| Formula | Symmetry | Case | Theory | Remark | Result | experiment |
|---|---|---|---|---|---|---|
| BiSbSeTe$_{2}$ | - | nanosheet | DFT (PBEsol) | - | mean electron effective mass 0.09 m_e | - |
| tetrataenite (FeNi) | - | (001) biaxial strain, ε = -1% | CHGNet 0.3.0 (machine-learned potential) | - | lowest optical phonon at the zone centre (negative if imaginary) 128.1 cm⁻¹ | - |
| W$_{3}$NbS$_{7}$Se | Pm | uniaxial [010] strain of -1.5% | GFN1-xTB (tight binding) | - | volume 16.8 Å³/atom | - |
| Al$_{6}$WTi | P4/mmm | - | PET-OMat-S (machine-learned potential) | - | formation energy -0.28 eV/atom | - |
| chalcopyrite InCuSe$_{2}$ | I-42d | - | revPBE+D3 | - | lowest optical phonon at the zone centre (negative if imaginary) 44.71 cm⁻¹ | - |
| Pd$_{5}$Ag$_{9}$ | P3m1 | - | PET-OMAD-S (machine-learned potential) | without LO-TO splitting | highest zone-center phonon frequency 213 cm-1 | - |
| GaIn$_{2}$BiS$_{6}$ | R3 | - | DFT (PBE) | - | hole mass (harmonic mean over directions) 0.744 m_e | - |
| AlCuCo | P3m1 | - | WC | - | density of states within about 0.2 eV of the Fermi level 0.877 states/eV per atom; mean Fermi velocity 2.523 10⁵ m/s; spin polarisation near the Fermi level -49.93 %; largest spin moment on one atom 1.107 μB | - |
| ScAlO3 | C2/m | - | DFT (PBEsol) | doubtful | hole mass (harmonic mean over directions) 2.181 m_e | - |
| PbSi$_{4}$C$_{3}$Ge$_{2}$ | P3m1 | - | r2SCAN meta-GGA | - | density of states within about 0.2 eV of the Fermi level 0.150 states/eV per atom | - |
| Sc$_{2}$YLuO$_{6}$ | P4/mmm | - | DFT (PBEsol) | doubtful: it includes the strain energy of another functional's geometry | formation energy -3.22 eV/atom | - |
| HfSi | P6$_{3}$/mmc | at a pressure of 6 GPa | DFT (PBE) | - | lattice constant a 3.655 Å; lattice constant c 6.627 Å; density 8.949 g/cm³; mean distance to the nearest neighbour 2.683 Å; shortest distance from Hf to its first shell of neighbours 2.683 Å; longest distance from Hf to its first shell of neighbours 2.683 Å | HfSi (FeB type, Pnma) at ambient pressure: density 10.27 g/cm³ |